First-principles data

Task: estimate the LDA result for the (010) surface of GeSi2N4 in P21/m (7.5 Å film).
Answer: electron affinity 5.17 eV

Task: estimate the rev-vdW-DF2 result for an isolated sheet of PbBr2 in Cmce (1-layer).
Answer: electron affinity 4.40 eV

Q: What does PBE+D3(BJ) give for an isolated sheet of BiInSb4Se6Te3 (remark: doubtful)?
A: The electron affinity is 4.73 eV.

Q: What does r²SCAN give for the (11-20) surface of GaAlPAs in P3m1 (5.9 Å film)?
A: The electron affinity is 4.42 eV.

Q: What does PBE+D3(BJ) give for an isolated sheet of Sb2Se2Te in R-3m (number of layers: 2)?
A: The electron affinity is 4.62 eV.

Q: What does HSE06@PBE give for an isolated sheet of ordered GeS0.5Se0.5 in Pmc2_1 (1-layer)?
A: The electron affinity is 3.08 eV.

Q: What does BLYP give for the (010) surface of M-YTaO4 in C2/c (11.1 Å film)?
A: The electron affinity is 3.06 eV.

Task: estimate the PBE+D3(BJ) result for ilmenite NaSbO3 (10-11) (4.5-Å-thick slab).
Answer: electron affinity 4.11 eV

Q: What does r²SCAN give for Fe(W) (next to 6 S) in a sheet of MoW2S4Se2 (dopant: Fe, 25%)?
A: The electron affinity is 5.13 eV.

Q: What does PBE give for neutral Va(Se) (site 2 of 3) in a sheet of Mo3SSe3Te2 (27-atom supercell) (remark: doubtful)?
A: The electron affinity is 4.34 eV.

Q: What does MS2 give for ordered Zr0.5Ti0.5O2 (100) in C2/m (12.1-Å-thick slab)?
A: The electron affinity is 4.01 eV.

Q: What does rVV10 give for a sheet of NiBr2 in R-3m (1 layer)?
A: The electron affinity is 5.34 eV.

Task: estimate the SCAN result for the (100) surface of Li2CaSiO4 in I-42m (12.6 Å film) (remark: doubtful: the cell may not be fully relaxed).
Answer: electron affinity 2.84 eV

Task: estimate the PBE+U result for TiZnO3 (010) in Pna2_1 (7.6-Å-thick slab).
Answer: electron affinity 3.81 eV

Q: What does LAK give for a sheet of ZrV2O6H2 in P-3m1 (2 layers)?
A: The electron affinity is 4.95 eV.

Q: What does vdW-DF give for an isolated sheet of BiSb3Se3Te3 in Cm (number of layers: 2) (remark: doubtful)?
A: The electron affinity is 4.90 eV.

Q: What does LDA give for an isolated sheet of InS in P6_3/mmc (number of layers: 2)?
A: The electron affinity is 5.09 eV.

Q: What does PW91 give for the (010) surface of SnGeSeTe in R3m (4.2 Å film)?
A: The electron affinity is 3.97 eV.

Task: estimate the AM05 result for an isolated sheet of ordered Hf0.5Zr0.5STe0.25Se0.75 (remark: doubtful).
Answer: electron affinity 5.25 eV

Q: What does AM05 give for ordered Sn0.25Si0.75 (100) in C2/m (hydrogen-terminated film, 6.6 Å thick)?
A: The electron affinity is 3.45 eV.

Task: estimate the PBEsol result for SnHfS4 (010) in Pc (12.6-Å-thick slab).
Answer: electron affinity 5.44 eV

Task: estimate the PBE0@PBE result for ordered Ge0.4Si0.6 (001) in C2/m (hydrogen-terminated film, 10.6 Å thick).
Answer: electron affinity 3.05 eV

Q: What does PBEsol give for a sheet of InSbTe3 (remark: doubtful)?
A: The electron affinity is 4.95 eV.

Q: What does HSE06@PBE give for the (311) surface of CaF2 in Fm-3m (9.7 Å film)?
A: The electron affinity is 1.26 eV.

Q: What does LDA give for wurtzite CdO (11-20) in P6_3mc (7.3-Å-thick slab)?
A: The electron affinity is 5.65 eV.

Task: estimate the PBEsol result for the (11-20) surface of SnGe3 in R3m (4.2 Å film, hydrogen-capped).
Answer: electron affinity 3.40 eV

Q: What does HSE06@PBE give for the (11-20) surface of MgZnSe2 in R3m (8.3 Å film)?
A: The electron affinity is 3.51 eV.

Task: estimate the revTPSS result for MgO (110) in Fm-3m (6.0-Å-thick slab).
Answer: electron affinity 2.58 eV
Experimentally, MgO (Fm-3m) has an electron affinity of 1 eV.

Q: What does LDA give for Rb5H4Cl (001) in I4/mmm (12.4-Å-thick slab)?
A: The electron affinity is 1.26 eV.

Q: What does TPSS give for In3PAsSb (010) in Imm2 (8.9-Å-thick slab)?
A: The electron affinity is 3.96 eV.

Q: What does PBEsol give for the (11-20) surface of InGaAl2Sb4 in R3m (4.4 Å film)?
A: The electron affinity is 3.80 eV.

Q: What does HSE06@PBE give for the (010) surface of monoclinic Li2ZrO3 in C2/c (9.1 Å film)?
A: The electron affinity is 1.77 eV.